r²SCAN run on YB2C3 (Cmmm), (001)-oriented surface finished: work function φ = 2.91 eV
r²SCAN run on NaPb2IO6 (Pa-3), (110)-oriented surface finished: ionization potential (IP) = 6.23 eV
r²SCAN run on HfSnO4 (hafnium tin oxide) (C2/c) finished: bulk modulus B0 = 209 GPa
linear response in r2SCAN run on CuIn2S4 (copper indium sulfide) (Fd-3m), spin-orbit: if heavy finished: electron-phonon interaction constant λ = 0.17